DFT results

[PET-MAD-S 1.6 (machine-learned potential)] Ga2S2Te (I41md): mean atomic volume = 25.9 Å³/atom
[HSE06+D3(BJ)] Ga3InSe3Te (P1): computed widest band gap in the vicinity of the Fermi level = 1.185 eV, computed energy separation between the highest filled and lowest empty states = 1.185 eV
[DFT (r2SCAN)] TaNbS5 (C2): ρ = 4.615 g/cm³, mean nearest-neighbour distance = 2.287 angstrom, cell length a = 15.19 angstrom, unit-cell edge length b = 6.296 angstrom, c = 6.811 angstrom, β (conventional cell) = 106.4 deg
[DFT (r2SCAN)] BiOSc2 (P4/nmm): DOS within ~0.4 eV of E_F = 0.443 states/eV per atom
[DFT-PBEsol] MnCoNi2Al4 (P4/mmm): mean atomic volume = 11.7 Å³/atom
[PET-MAD-S 1.6 (machine-learned potential)] HfMo2TiV3 (C2/m): mean atomic volume = 15.6 Å³/atom
[DFT-PBEsol] Mg7Zn (P-6m2), neutral Mg on the Zn site (Mg_Zn), supercell size: 48 atoms, chemical potential limit: Zn-rich: formation energy = 0.01 eV
[DFT-PBEsol] C3Cr2NTi2 (R-3m): compression modulus = 316 GPa
[HSEsol] Al4LaPd2Rh (R-3m): DOS within ~0.4 eV of E_F = 0.387 states/eV per atom
[HISS] Co2NbV (P4/mmm): DOS within ~0.2 eV of E_F = 0.416 states/eV per atom, spin polarization P close to the Fermi level = -0.81 %, largest atomic spin magnetic moment = 1.832 μ_B
[DFT (r2SCAN)] BiGa2Ge (I-42d): mean atomic volume = 27.1 Å³/atom
[HISS] CoGeY (P4/nmm), neutral missing Y atom (V_Y), 24-atom supercell: DOS within ~0.4 eV of E_F = 0.314 states/eV per atom
[DFT-PBEsol] MoP4TaW2 (P3m1), Zr incorporated on the W sublattice (Zr_W) (site 1 of 2), substituted fraction x = 1/8: substitutional energy = -1.77 eV
[DFT-PBEsol] Cu2Mg3P4Zn2 (P-3m1), Al incorporated on the Zn sublattice (Al_Zn), substituted fraction x = 1/8: substitutional energy = 0.22 eV
[DFT (LDA)] AgScYZn (F-43m), (110) facet, thickness t = 9.8 Å (remark: doubtful: it includes the strain energy of another functional's geometry): surface energy per unit area = 1.27 J/m²
[DFT (LDA)] Al2Ga3InN6 (C2), (100) facet, thickness t = 14.4 Å: conduction band minimum below the vacuum level = 4.45 eV
[MS-B86bl] KAsSeO6 (P312), (11-20) surface, 9.7 Å film: conduction band minimum below the vacuum level = 4.18 eV
[r²SCAN+SOC] Ca4Ag2InGa (R-3m), Si substituting for Ga, 1 in 4: DOS within ~0.4 eV of E_F = 0.562 states/eV per atom
[SOGGA] CuPbS3Y (Pnma), Bi incorporated on the Pb sublattice (Bi_Pb), substituted fraction x = 1/8 (remark: doubtful: it includes the strain energy of another functional's geometry): substitutional energy = 1.51 eV
[DFT-PBEsol] Al2As2BP (P3m1): compression modulus = 85 GPa
[hybrid DFT (HSE06)] Bi4SeY5 (I4/m), (100) facet, thickness t = 14.5 Å (remark: doubtful: it includes the strain energy of another functional's geometry): surface energy per unit area = 0.72 J/m²
[AK13] HLiO (Ama2): computed band gap = 7.41 eV
[DFT-PBEsol] S3Zr, Cl incorporated on the S sublattice (Cl_S) (3-fold site) in a sheet, 16.7% Cl doping (remark: doubtful: the k-mesh, or the interpolation on it, may be too coarse): E_vac − E_F = 5.02 eV
[DFT (r2SCAN)] HfZrRuSi2 (C2/m): DOS within ~0.4 eV of E_F = 0.448 states/eV per atom